Calculated properties

[r2SCAN] Ba8PdPtAg2 (space group P2/m): mean Ba Bader volume = 45.1 Å^3, mean Pd Bader volume = 50.4 Å^3, mean Pt Bader volume = 50.7 Å^3, mean Ag Bader volume = 57.2 Å^3
[r2SCAN] Ag₃Ba₄Te (space group Pm): mean Ba Bader volume = 33.1 Å^3, mean Ag Bader volume = 39.9 Å^3, mean Te Bader volume = 49.0 Å^3
[r2SCAN+rVV10] C₁₃H₁₁Br₂NO₃S₂ (space group P1̄): mean C Bader volume = 9.5 Å^3, mean H Bader volume = 5.5 Å^3, mean O Bader volume = 17.2 Å^3, mean N Bader volume = 12.9 Å^3, mean S Bader volume = 29.3 Å^3, mean Br Bader volume = 34.0 Å^3
[r2SCAN] Co₄Hf₃P₄ (space group Immm): mean Hf Bader volume = 12.1 Å^3, mean Co Bader volume = 10.9 Å^3, mean P Bader volume = 15.8 Å^3
[r2SCAN] PdS₅Y₇ (space group Cmcm): mean Y Bader volume = 17.1 Å^3, mean Pd Bader volume = 39.4 Å^3, mean S Bader volume = 27.0 Å^3
[r2SCAN] K₄Mo₅O₁₅(SeO₃)₂·2H₂O (space group C2): mean K Bader volume = 20.6 Å^3, mean Mo Bader volume = 9.4 Å^3, mean H Bader volume = 2.1 Å^3, mean Se Bader volume = 14.2 Å^3, mean O Bader volume = 16.5 Å^3
[r2SCAN+rVV10] S₄SrTl₂U (space group P2/m): mean Tl Bader volume = 31.1 Å^3, mean Sr Bader volume = 18.4 Å^3, mean U Bader volume = 20.1 Å^3, mean S Bader volume = 30.2 Å^3
[r2SCAN] Ga₄Ir₅Mn (space group P4/mmm): mean Mn Bader volume = 9.5 Å^3, mean Ir Bader volume = 18.1 Å^3, mean Ga Bader volume = 9.7 Å^3
[r2SCAN+rVV10] C₁₀H₁₆N₂S₂ (space group C2/c): mean C Bader volume = 8.2 Å^3, mean H Bader volume = 6.1 Å^3, mean N Bader volume = 10.8 Å^3, mean S Bader volume = 31.3 Å^3
[r2SCAN] Al₆F₃₄Na₂Sr₇ (space group C2/m): mean Na Bader volume = 7.9 Å^3, mean Sr Bader volume = 16.4 Å^3, mean Al Bader volume = 3.0 Å^3, mean F Bader volume = 13.7 Å^3
[r2SCAN+rVV10] TeZn (space group P6₃mc): mean Zn Bader volume = 16.8 Å^3, mean Te Bader volume = 39.4 Å^3
[r2SCAN] As₄Ni₃RuY₂ (space group P4̄m2): mean Y Bader volume = 15.0 Å^3, mean Ni Bader volume = 13.2 Å^3, mean Ru Bader volume = 18.4 Å^3, mean As Bader volume = 18.6 Å^3
[r2SCAN] BaGeWO6 (space group P-31c): mean Ba Bader volume = 25.6 Å^3, mean Ge Bader volume = 6.2 Å^3, mean W Bader volume = 8.8 Å^3, mean O Bader volume = 15.1 Å^3
[r2SCAN] La₃Rh₇Sb₄ (space group C2/m): mean La Bader volume = 20.4 Å^3, mean Rh Bader volume = 19.5 Å^3, mean Sb Bader volume = 21.6 Å^3
[r2SCAN] GeNbPt (space group Pnma): mean Nb Bader volume = 14.6 Å^3, mean Pt Bader volume = 19.5 Å^3, mean Ge Bader volume = 14.1 Å^3
[r2SCAN] Ca2(C2O4)Cl2·2H2O (space group C2/m): mean Ca Bader volume = 12.1 Å^3, mean H Bader volume = 1.9 Å^3, mean C Bader volume = 4.6 Å^3, mean O Bader volume = 14.8 Å^3, mean Cl Bader volume = 29.3 Å^3